Crystal & Symmetry & Method & Formation enthalpy [eV/atom] \\
\hline
Al3Fe3Ir8Li2 & #221 & r²SCAN & -0.53 \\